Computed values

PET-MAD-S 1.6 (machine-learned potential) gives CGe<sub>2</sub>Pb<sub>4</sub>Si in I-42m, tetragonal an elastic tensor component C<sub>44</sub> of 29.60 GPa, an ω<sub>max</sub>(Γ) of the simulation cell of 449.3 cm^-1, a mixing energy relative to CGe<sub>2</sub>Si<sub>5</sub> and CGe<sub>2</sub>Pb<sub>5</sub> in the I-42m structure of 166.4 meV/atom, a Voigt-Reuss-Hill Poisson ratio ν<sub>VRH</sub> of 0.303, a longitudinal sound speed in the polycrystalline material of 3.319 km/s and a S-wave velocity of the polycrystalline material of 1.766 km/s.
PBEsol predicts that Mo<sub>3</sub>V in Fm-3m, cubic has an elastic tensor component C<sub>44</sub> of 91.40 GPa, a ħω_p (directional average) of 7.732 eV, a (ρλ)_avg over directions of 6.797 10⁻¹⁶ Ω m², a Voigt-Reuss-Hill Poisson ratio ν<sub>VRH</sub> of 0.312, a longitudinal sound speed in the polycrystalline material of 6.580 km/s and a S-wave velocity of the polycrystalline material of 3.442 km/s.
PBEsol predicts that ZnPb<sub>3</sub>S<sub>4</sub> in P4/mmm, tetragonal has an elastic tensor component C<sub>44</sub> of 12.92 GPa, a Voigt-Reuss-Hill Poisson ratio ν<sub>VRH</sub> of 0.295, a longitudinal sound speed in the polycrystalline material of 3.549 km/s, a S-wave velocity of the polycrystalline material of 1.912 km/s and a Debye temperature from elastic constants of 221.0 K.
PET-OMAD-S (machine-learned potential) predicts that ZrTe in P4/nmm (remark: doubtful: it relaxed to a cell whose proportions differ from the given one's by over 8%) has an elastic tensor component C<sub>44</sub> of 14.25 GPa, a Voigt-Reuss-Hill Poisson ratio ν<sub>VRH</sub> of 0.177, a longitudinal sound speed in the polycrystalline material of 3.279 km/s, a S-wave velocity of the polycrystalline material of 2.055 km/s and a Debye temperature from elastic constants of 228.1 K.
PET-OMat-S (machine-learned potential) gives AlZrSe in P4/nmm, tetragonal an elastic tensor component C<sub>44</sub> of 50.02 GPa and a Voigt-Reuss-Hill Poisson ratio ν<sub>VRH</sub> of 0.303.
SevenNet-l3i5 (machine-learned potential) gives In<sub>2</sub>Ir in P4/mmm, tetragonal (remark: doubtful: it relaxed to a cell whose proportions differ from the given one's by over 8%) an elastic tensor component C<sub>44</sub> of 15.62 GPa, a Voigt-Reuss-Hill Poisson ratio ν<sub>VRH</sub> of 0.375, a longitudinal sound speed in the polycrystalline material of 3.272 km/s, a S-wave velocity of the polycrystalline material of 1.465 km/s and a Debye temperature from elastic constants of 176.5 K.
SevenNet-0 (machine-learned potential) gives NbTiGe<sub>2</sub>As<sub>2</sub> in P4mm, tetragonal an elastic tensor component C<sub>44</sub> of 31.01 GPa, a Voigt-Reuss-Hill Poisson ratio ν<sub>VRH</sub> of 0.340, a longitudinal sound speed in the polycrystalline material of 5.126 km/s, a S-wave velocity of the polycrystalline material of 2.525 km/s and a Debye temperature from elastic constants of 327.0 K.
SevenNet-0 (machine-learned potential) gives InCd<sub>2</sub>CuS<sub>4</sub> in I-42m, tetragonal an elastic tensor component C<sub>44</sub> of 23.74 GPa, a Voigt-Reuss-Hill Poisson ratio ν<sub>VRH</sub> of 0.357, a longitudinal sound speed in the polycrystalline material of 4.067 km/s, a S-wave velocity of the polycrystalline material of 1.917 km/s and a Debye temperature from elastic constants of 222.6 K.
SevenNet-l3i5+D3(BJ) (machine-learned potential) gives TaLaMg<sub>2</sub>O<sub>6</sub> in R-3, rhombohedral an elastic tensor component C<sub>44</sub> of 65.23 GPa, a Voigt-Reuss-Hill Poisson ratio ν<sub>VRH</sub> of 0.292, a longitudinal sound speed in the polycrystalline material of 6.330 km/s, a S-wave velocity of the polycrystalline material of 3.429 km/s and a Debye temperature from elastic constants of 485.9 K.
PET-OMAD-S+D3(BJ) (machine-learned potential) gives ordered GaP<sub>0.125</sub>As<sub>0.625</sub>Sb<sub>0.25</sub> in R3m, rhombohedral an elastic tensor component C<sub>44</sub> of 31.70 GPa, a Voigt-Reuss-Hill Poisson ratio ν<sub>VRH</sub> of 0.271, an empirically estimated Vickers hardness of 5.414 GPa, a longitudinal sound speed in the polycrystalline material of 4.574 km/s, a S-wave velocity of the polycrystalline material of 2.564 km/s and a Debye temperature from elastic constants of 298.9 K.
MACE-MPA-0 (machine-learned potential) gives PdLaGe<sub>2</sub>Si in I4mm, tetragonal an elastic tensor component C<sub>44</sub> of 48.53 GPa, a Voigt-Reuss-Hill Poisson ratio ν<sub>VRH</sub> of 0.316, a longitudinal sound speed in the polycrystalline material of 4.511 km/s, a S-wave velocity of the polycrystalline material of 2.340 km/s and a Debye temperature from elastic constants of 287.4 K.
MACE-MPA-0+D3(BJ) (machine-learned potential) gives Ga4Te3Se in P3m1 an elastic tensor component C<sub>44</sub> of 14.48 GPa and a Voigt-Reuss-Hill Poisson ratio ν<sub>VRH</sub> of 0.247.